Computed values

V3O5F (space group Pc, #7) / r2SCAN+U+rVV10 fit to orders, mean field / mean-field Curie temperature from energy mapping: 248 K
(H3O)UO2(PO4) (space group P21/c, #14) / r2SCAN+rVV10 / calculated minimum direct energy gap: 2.43 eV